| crystal | case | functional | remark | result |
|---|---|---|---|---|
| pristine Cu(111) | C atom (bonded to O and Ni) of intact adsorbed Ni(CO)4, coverage 1.14 per nm² | PBEsol ΔSCF on r2SCAN+rVV10 geometries | not checked against measurements | C 1s BE shift (adsorbate-free surface WF added, ref. C bound to O and Ni in Ni(CO)4 gas) -2.45 eV |
| amorphous In-Ga-O with In:Ga = 1:2 | O atom (bonded to 2 In and 2 Ga at 2.00 to 2.28 Å), defect-free, quenched sample 4 | r2SCAN with semicore states | such values missed their lab check; a learned potential made the glass | C_Q (e²qQ/h) of ¹⁷O 2.76 MHz |